First-principles data

* Si5C4Ge (Cm), neutral antisite Ge on the C sublattice (Ge_C) (site 3 of 4), 30-atom supercell, elemental reference states: PBEsol (remark: doubtful) formation energy 2.80 eV
* TiMo2Co2Si3 (Cmcm): PBEsol (remark: doubtful: it includes the strain energy of another functional's geometry) energy of mixing from Ti3Co2Si3 and Mo3Co2Si3 in the Cmcm structure -57.62 meV/atom